| formula | symmetry | method | average electron effective mass [mₑ] |
|---|---|---|---|
| monoclinic Tl2PaSb2S6 | C2/m | r2SCAN+rVV10 | 0.70 |
| tetragonal Sr2SmCu2TaO8 | P4/mmm | DFT-r2SCAN | 1.00 |
| tetragonal NaSrRuO4 | I4mm | DFT-r2SCAN | 0.26 |
| CsInVCl6 | P312 | r2SCAN+U+rVV10 | 1.10 |
| orthorhombic Tl2GeF4 | Fmm2 | DFT-r2SCAN | 0.54 |
| monoclinic Pa2OF8 | C2/m | DFT-r2SCAN | 12.00 |
| Ba2Sb2O5 | P21/c | DFT-r2SCAN | 0.62 |
| cubic NiSeS | P213 | DFT-r2SCAN | 2.20 |